first transition state in the aqueous cleavage of the Si-O bond of SiH(CH3)2-OSiH3 (a cluster model of a silylated oxide or low-k film) by acid hydrolysis with H3O⁺, 3 further explicit waters, etchant at 1 mol/L, associative path; at this point: Si-O forms and 2 H transfers; ωB97M-V/SMD//B3LYP-D4; bond order (Wiberg) of the Si–O linkage to the departing fragment: 0.45; central Si atomic charge (IAO): 1.34 e; leaving-oxygen IAO charge: -0.88 e; Wiberg bond index (WBI) for the incipient Si–O bond: 0.24